DFT results

We ran r²SCAN on interstitial Na at the perfect screw dislocation in SiC [F-43m] (Burgers vector 1/2⟨110⟩, line along ⟨110⟩, core structure: glide set, reconstructed with a double period, one defect per 12.3 Å of line) (remark: this method missed its lab check in Si) and found that its defect–dislocation interaction energy, attraction counted as positive, Fermi energy 0.28 eV above the valence band edge is 3.84 eV and its defect–dislocation interaction energy, attraction counted as positive, Fermi energy 1.72 eV above the valence band edge is 4.59 eV.